First-principles data

| Compound | Space group | Case | Functional | Remark | Result |
|---|---|---|---|---|---|
| Ti13Ni2 | P-1 | - | revTPSS | - | average DOS within approximately ±0.4 eV of the Fermi level 1.306 states/eV per atom |
| Cu3SbS4 | Pmn21 | Cr substituting for Sb, 1 in 4 | hybrid DFT (HSE06) | - | average DOS within approximately ±0.4 eV of the Fermi level 0.262 states/eV per atom; spin polarisation of the electronic states near the Fermi level 23.79 %; total spin moment per cell 1.331 Bohr magnetons; highest spin magnetic moment among all atomic sites 2.444 Bohr magnetons |
| beta-CoGa | - | Rh incorporated on the Ga sublattice (RhGa), 1 of 16 replaced | vdW-DF2 | - | average DOS within approximately ±0.4 eV of the Fermi level 0.704 states/eV per atom |
| cubic Ni₂As | Fm3̄m, cubic | Fe incorporated on the Ni sublattice (FeNi), 1 of 16 replaced | hybrid DFT (HSE06) | doubtful: the cells may be in different spin or electronic states, so their differences needn't come from the stated change | average DOS within approximately ±0.4 eV of the Fermi level 0.319 states/eV per atom |
| rhombohedral HfNbV₂C₄ | R3m, rhombohedral | B incorporated on the C sublattice (B_{C}) (site 8 of 8), 4.17% B substitution | DFT (r2SCAN) | - | average DOS within approximately ±0.4 eV of the Fermi level 0.394 states/eV per atom |
| cubic Au₄Sn₃ | I4̄3d, cubic | Bi incorporated on the Sn sublattice (BiSn), 1 of 12 replaced | r2SCAN+SOC | - | average DOS within approximately ±0.4 eV of the Fermi level 0.351 states/eV per atom |
| tetragonal W₂Si | I4/mcm, tetragonal | neutral interstitial C (Cᵢ), 24-atom host supercell | MS-PBEl | - | average DOS within approximately ±0.4 eV of the Fermi level 0.523 states/eV per atom |
| tetragonal NbAgIn₂ | P4/mmm, tetragonal | Mg incorporated on the Ag sublattice (MgAg), 1 of 8 replaced | N12 | - | average DOS within approximately ±0.4 eV of the Fermi level 0.473 states/eV per atom |
| MgCu4P2 | C2/m | - | DFT (LDA) | - | average DOS within approximately ±0.4 eV of the Fermi level 0.145 states/eV per atom |
| tetragonal BaSr₃In₄P₄ | I4mm, tetragonal | - | hybrid DFT (HSE06) | - | average DOS within approximately ±0.4 eV of the Fermi level 0.184 states/eV per atom; SrInP–BaInP mixing energy (P4/nmm endmembers as reference) 10.71 meV/atom |
| L12 Ni₃In | - | Ru incorporated on the In sublattice (RuIn), 12.5% Ru substitution | MVS | - | average DOS within approximately ±0.4 eV of the Fermi level 0.887 states/eV per atom; spin polarisation of the electronic states near the Fermi level -52.23 %; total spin moment per cell 10.65 Bohr magnetons; highest spin magnetic moment among all atomic sites 1.465 Bohr magnetons |
| tetragonal Au₄Ag₃Al | P4/mmm, tetragonal | neutral antisite Ag on the Au sublattice (AgAu) (13-fold site), 32-atom host supercell | DFT (PBEsol) | - | average DOS within approximately ±0.4 eV of the Fermi level 0.267 states/eV per atom |
| cubic NbVW₂ | F4̄3m, cubic | - | DFT (r2SCAN) | - | average DOS within approximately ±0.4 eV of the Fermi level 0.855 states/eV per atom |
| rock-salt hafnium nitride | Fm3̄m, cubic | - | PBEsol+SOC | - | average DOS within approximately ±0.4 eV of the Fermi level 0.290 states/eV per atom |
| tetragonal Ti₆CuZn | P4/mmm, tetragonal | - | r2SCAN+SOC | - | average DOS within approximately ±0.4 eV of the Fermi level 1.260 states/eV per atom |
| Au2Ag3 | I4/mmm | Zn substituting for Ag (next to 4 Ag and 8 Au), 1 in 15 | DFT (r2SCAN) | - | average DOS within approximately ±0.4 eV of the Fermi level 0.241 states/eV per atom |
| Y6BiSe5 | C2/m | - | hybrid DFT (HSE06) | - | average DOS within approximately ±0.4 eV of the Fermi level 0.387 states/eV per atom |
| orthorhombic WPd₄Au | Pmmm, orthorhombic | Li incorporated on the Pd sublattice (LiPd) (next to 4 Au, 7 Pd and 1 W), 1 of 24 replaced | HSE12s | - | average DOS within approximately ±0.4 eV of the Fermi level 0.408 states/eV per atom |
| tetragonal Ti₂SiAs₃ | P4̄m2, tetragonal | neutral Si vacancy (VSi), 24-atom host supercell | DFT (PBEsol) | - | average DOS within approximately ±0.4 eV of the Fermi level 0.366 states/eV per atom |
| rhombohedral Ti₂HfNb₂C₅ | R3m, rhombohedral | - | HISS | - | average DOS within approximately ±0.4 eV of the Fermi level 0.184 states/eV per atom |
| tetragonal Mg₉In₂Sn | P4/mmm, tetragonal | - | DFT (r2SCAN) | - | average DOS within approximately ±0.4 eV of the Fermi level 0.359 states/eV per atom |
| HfZr5C5 | P-1 | neutral N interstitial, 33-atom cell | hybrid DFT (HSE06) | - | average DOS within approximately ±0.4 eV of the Fermi level 0.193 states/eV per atom |
| tetragonal La₂Pd₃InSi₄ | P4̄m2, tetragonal | neutral antisite In on the Si sublattice (InSi) (site 2 of 3), 30-atom host supercell | rMS-RPBEl | - | average DOS within approximately ±0.4 eV of the Fermi level 0.341 states/eV per atom |
| triclinic Hf₄TaSSe₉ | P1, triclinic | neutral Hf vacancy (VHf) (site 2 of 4), 30-atom host supercell | DFT (r2SCAN) | doubtful: the cell, or its vacuum, may be too small for this result | average DOS within approximately ±0.4 eV of the Fermi level 0.105 states/eV per atom |